We ran r²SCAN on tetragonal PbBeN₂ [I-42d] (on the lattice of BeGeN2) and found that its Hill shear modulus is 86.41 GPa, its Hill Young's modulus E_H is 240.6 GPa, its elastic stiffness constant C11 is 447.9 GPa, its elastic stiffness constant C12 is 365.8 GPa and its elastic stiffness constant C13 is 326.2 GPa.

We ran HSE on orthorhombic Na₄KCl₅ [Immm] and found that its θ_D from elastic constants is 286.8 K.

When HfZrCoSi2 [I-4m2] is calculated with BEEF-vdW, the net magnetization is 0.2 μB/atom.

When orthorhombic NiTaTiSi₃ [Amm2] is calculated with r²SCAN, the formation energy from the elements is -0.4 eV per atom.

When tetragonal Au₄AgSc₅ [P4/mmm] is calculated with PET-OMat-S (machine-learned potential), the elastic stiffness constant C44 is 43.19 GPa, the Voigt-Reuss-Hill Poisson ratio ν_VRH is 0.380, the longitudinal wave velocity of the polycrystalline aggregate is 3.695 km s⁻¹, the transverse acoustic velocity v_T in polycrystalline form is 1.625 km s⁻¹ and the θ_D from elastic constants is 201.8 K.

When trigonal TlMgO₆Br [P-31m] is calculated with r²SCAN, the V/N is 13 Å3/atom.

We ran WC on tetragonal Nb₅Ta₄ [I4/mmm] and found that its density of states N(E) averaged over approximately E_F ± 0.2 eV is 1.415 states/eV per atom.

We ran GGA-PBEsol on monoclinic GaAlMg₅Ca [C2/c] and found that its formation energy from the elements is -0.1 eV per atom.